{"formula": "ordered Zr0.5Ti0.5SSe", "sg": "No. 156", "case": "-4.5% biaxial strain in (0001), no Poisson relaxation", "xc": "MACE-MPA-0+D3(BJ) (machine-learned potential)", "remark": "without LO-TO splitting", "highest Γ-point phonon frequency [cm^-1]": 354}